DFT results

Pt3S9SeSn2 (Cm, #8), sheet, 2L | r²SCAN+D3(BJ) | energy of cleavage: 0.37 J m⁻²
Ti2WCo3AlGe2 (Pm) | optB88-vdW (remark: doubtful: it includes the strain energy of another functional's geometry) | ΔE_mix vs. Amm2 Ti2WCo3Ge3 and Amm2 Ti2WCo3Al3: 20.03 meV atom⁻¹
AlCl6Cs2Rb (Fm-3m, #225), Ba_{Rb} center, 1 out of 4 | r2SCAN meta-GGA | substitution energy E_sub: 1.14 eV
TiCr2Mn (F-43m), Sn substituting for Cr (next to 4 Cr and 4 Ti), 1 in 16 | r2SCAN meta-GGA | a: 5.825 angstrom | mean dopant-site bond length (CN = 8): 2.638 angstrom | change in average atomic volume: 2.614 %
Ca3Ag2Zn2P4 (P-3m1), Y substituting for Ca (next to 3 Ag, 6 P and 3 Zn), 1 in 9 | BEEF-vdW | electronic DOS in a window of about ±0.4 eV centered on the Fermi energy: 0.164 states/eV per atom
S4TeZr, Se_{S} center (next to 2 Te and 1 Zr) in a sheet, 1 out of 48 | HSE06 hybrid DFT (remark: doubtful: the cells may differ in a second way, such as a distortion that only some of them made, so their differences needn't come from the stated change) | E_vac − E_VBM: 6.50 eV
Ag4CuIn (P3m1) | MACE-MPA-0 (machine-learned potential) | Voigt–Reuss–Hill shear modulus: 20.63 GPa | aggregate Young's modulus Y (VRH): 56.62 GPa | c11: 93.13 GPa | c12: 65.41 GPa | c13: 56.36 GPa | c33: 125.0 GPa
CoNbTa (Fmmm, #69), Ir_{Co} center, 1 out of 12 | r2SCAN meta-GGA | substitution energy E_sub: -0.91 eV